First-principles data

- AuAl in P21/m: PBEsol E_f -0.4 eV atom⁻¹ [experiment: AuAl (phase not stated): formation enthalpy = -77.4 kJ/mol (assumed ordered)]
- hexagonal Fe2MnPt in P-6m2: optB88-vdW E_f 0.1 eV atom⁻¹
- rhombohedral NbSeS in R3m, SL with (m, n) = (2, 2): rVV10 average volume per atom 21 Å³/atom
- tetragonal LaLuK2F8 in P4/mmm, SL with (m, n) = (2, 2): PBEsol ρ_calc 4.795 g/cc, mean nearest-neighbour distance 2.395 Å, a-axis lattice constant 3.904 Å, c lattice constant 24.73 Å, average bond length from La to its 8 closest atoms 2.385 Å, average bond length from Lu to its 8 closest atoms 2.302 Å
- K2Na2PoTe in P4mm, 1 + 1 superlattice: r²SCAN calculated energy gap 2.2 eV
- orthorhombic Fe2CoAl2Ga2 in Cmm2, SL with (m, n) = (2, 2): r²SCAN ρ_calc 6.743 g/cc, mean nearest-neighbour distance 2.431 Å, a-axis lattice constant 5.682 Å, unit cell dimension b 7.936 Å, c lattice constant 7.953 Å, average bond length from Al to its 6 closest atoms 2.447 Å
- PuSn2 in P6/mmm: r²SCAN average volume per atom 26 Å³/atom
- orthorhombic In2Al2PNSb2 in Pmm2, SL with (m, n) = (1, 1): PBEsol near-Fermi-level density of states (DOS, window half-width ≈ 0.4 eV) 0.208 states/eV per atom